Computed values

We ran DFT (r2SCAN) on one impact of a neutral 42 eV Ar atom on C(0001) (graphite) (incident along the normal, on a line that passes 0.08 Å from C at the top and 1.36 Å from C at the top, slab at 0 K, at the moment of the greatest force on the projectile) (remark: not checked against measurements; one trajectory, not a mean) and found that its potential energy (relative to the slab at rest and the projectile far away) is 20.24 eV.
We ran RPBE on r2SCAN geometries on one impact of a neutral 25 eV He atom on clean W(100) surface (incident along the normal, on a line that passes 0.77 Å from W at the top and 1.23 Å from W 1.5 Å below the top, slab at 0 K, at the moment of the greatest force on the projectile) (remark: not checked against measurements; one trajectory, not a mean) and found that its potential energy (relative to the slab at rest and the projectile far away) is 22.98 eV.
We ran r2SCAN+rVV10 on r2SCAN geometries on one impact of a neutral 25 eV Ar atom on Si(100)-(2×1):H with one H per dimer Si atom (incident along the normal, aimed at a point 0.1 Å from the middle of the widest gap between the top atoms, on a line that passes 1.91 Å from Si 1.2 Å below the top and 0.15 Å from Si 2.5 Å below the top, slab at 0 K, at the moment of the greatest force on the projectile) (remark: not checked against measurements; one trajectory, not a mean) and found that its potential energy (relative to the slab at rest and the projectile far away) is 13.55 eV.
We ran RPBE on r2SCAN geometries on one impact of a neutral 25 eV Ar atom on pristine monoclinic HfO$_2$($\bar{1}$11) (incident along the normal, aimed at a point 0.1 Å from the middle of the widest gap between the top atoms, on a line that passes 0.30 Å from O 2.0 Å below the top and 1.78 Å from Hf 1.5 Å below the top, slab at 0 K, at the moment of the greatest force on the projectile) (remark: not checked against measurements; one trajectory, not a mean) and found that its potential energy (relative to the slab at rest and the projectile far away) is 14.83 eV.
We ran RPBE on r2SCAN geometries on one impact of a neutral 6.8 eV Xe atom on bare Pt(111) (incident at 45° from the normal, on a line that passes 1.63 Å from Pt at the top and 1.95 Å from Pt at the top, slab at 0 K, at the moment of the greatest force on the projectile) (remark: not checked against measurements; one trajectory, not a mean) and found that its potential energy (relative to the slab at rest and the projectile far away) is 3.55 eV.